Computed values

formula  space group  system  functional  remark  result
PtTa  P4/nmm  -  LDA  -  mean density of states in a window of roughly ±0.2 eV centred on EF 0.492 states/eV per atom; ⟨vF⟩ 5.083 10⁵ m/s
BMoTa  Cmcm  -  r²SCAN+rVV10+SOC  -  formation energy from the elements -0.61 eV per atom
In2Sn7  P-31m  (10-10) surface, 4.9 Å film  PBEsol  doubtful: the cells may differ in a second way, such as a distortion that only some of them made, so their differences needn't come from the stated change  workfunction 4.15 eV
ScZnIn  P31m  Ag substituting for Zn (next to 3 In and 6 Sc), 1 in 9  LDA  doubtful: it includes the strain energy of another functional's geometry  substitutional energy -0.04 eV
AgAl₂CuS₄  I4̄2m  Ga_Al, on 1 of 8 sublattice sites  r2SCAN  -  a-axis length 5.309 angstrom; c lattice constant 11.20 angstrom; average of the 4 shortest interatomic distances from the doping site 2.307 angstrom; relative change in volume per atom 0.181 %
Cu₂HfP₂  P3̄m1  Sc_Hf, on 1 of 6 sublattice sites  PET-OMat-S (machine-learned potential)  -  substitutional energy -0.53 eV
C₂Ga₂MoTa₃  P3m1  -  PBEsol  -  mean density of states in a window of roughly ±0.4 eV centred on EF 0.410 states/eV per atom
MoTa₇(100)  I4/mmm  11.5 Å slab  TM  -  workfunction 4.82 eV
Ti4Pt3NiGe4  Amm2  Sb substituting for Ge (next to 4 Pt), 1 in 8  PBEsol  -  substitutional energy 0.88 eV
Ag₄Ba₂InSn₃  P4̄m2  -  r2SCAN  -  mean density of states in a window of roughly ±0.4 eV centred on EF 0.483 states/eV per atom
ordered TlAl₀.₅Ga₀.₅Se₂  I4̄2m  -  PBEsol  -  density ρ 6.763 g/cm3; mean distance to the closest neighbouring atom 2.618 angstrom; a-axis length 7.964 angstrom; c lattice constant 6.358 angstrom; average distance from Ga to its 4 nearest neighbors 2.448 angstrom; average distance from Al to its 4 nearest neighbors 2.427 angstrom
BiSb₂ScSe₆  -  neutral Vac_Sb (3-fold site) in a sheet, periodic cell with 20 atoms  HSE06  -  theoretical largest Eg near the Fermi energy 1.151 eV; theoretical ε(lowest unoccupied) − ε(highest occupied) 0.000 eV
ordered ZnSiP₁.₅As₀.₅  C2  Sb_As, on 1 of 4 sublattice sites  PBEsol  -  substitutional energy 0.84 eV
D03 Ta3W  Fm-3m  (110) surface, 6.9 Å film  HSE06  doubtful: it includes the strain energy of another functional's geometry  surface energy per unit area 2.91 J/m2
Ca₂GaPt₄Si₃  C222  As_Si (5-fold site), on 1 of 9 sublattice sites  PBEsol  -  mean density of states in a window of roughly ±0.4 eV centred on EF 0.414 states/eV per atom
PtSi₂Zr(001)  Cmcm  5.9 Å slab  r²SCAN+SOC  doubtful: it includes the strain energy of another functional's geometry  surface energy per unit area 1.65 J/m2
Ti3InO  Cmcm  neutral Ti vacancy (14-fold site), 30-atom cell  HSE06  -  mean density of states in a window of roughly ±0.4 eV centred on EF 0.478 states/eV per atom
chalcopyrite CuGaSe₂  -  Zr_Cu, on 1 of 8 sublattice sites  HSE06  doubtful: it includes the strain energy of another functional's geometry  substitutional energy 1.64 eV
Al₂Au₆Cu(001)  Fmmm  12.4 Å slab  HSE06  -  workfunction 4.76 eV
ordered Ba₀.₅Sr₀.₅(101̄0)  P3̄m1  7.4 Å slab  r2SCAN  -  workfunction 2.37 eV
AgPd₃Te(010)  P2₁/m  7.1 Å slab  HISS  doubtful: it includes the strain energy of another functional's geometry  surface energy per unit area 0.84 J/m2
ordered Sn₁.₅Si₅.₅C  P3m1  -  LDA  -  mean density of states in a window of roughly ±0.4 eV centred on EF 0.140 states/eV per atom
BaCrS₂  P4/nmm  -  SevenNet-l3i5 (machine-learned potential)  -  formation energy from the elements -1.32 eV per atom
CoHf₂Ni₃Si₄  P4̄m2  -  PBEsol  -  formation energy from the elements -0.82 eV per atom
NiSe₂  P3̄m1  2D slab, 5-layer stack  optB86b-vdW  -  workfunction 5.28 eV
ordered In₀.₆Ga₀.₄Sb₀.₂As₀.₈  Cm  -  r2SCAN  -  a-axis length 14.15 angstrom; b-axis lattice constant 4.250 angstrom; c lattice constant 10.43 angstrom; density ρ 5.513 g/cm3; mean distance to the closest neighbouring atom 2.541 angstrom; angle between the a and c axes of the conventional cell 119.6 °
CoPdV₂(110)  P4/mmm  3.7 Å slab  r2SCAN  -  workfunction 4.47 eV
Ca₂Cu₄Mg  I4/mcm  -  PBEsol  without LO-TO splitting  top zone-centre optical mode 260 cm^-1
F₇In₃Se  P3m1  2D slab, 1 ML  rVV10  -  formation energy from the elements -2.12 eV per atom
Sc11Ti2Cu13O26  P-1  close pair  r2SCAN  -  total magnetic moment per cell 2 μB; maximum site-projected spin moment 0.730 μB
Bi₂In₉La₃Te₁₆Y₆  P1  distant dopant pair  HSE06  doubtful: it includes the strain energy of another functional's geometry  defect pairing energy (negative when pairing is favourable) 0.057 eV
1T-TaTe₂  P3̄m1  -  rVV10  -  mean density of states in a window of roughly ±0.2 eV centred on EF 0.647 states/eV per atom; ⟨vF⟩ 4.759 10⁵ m/s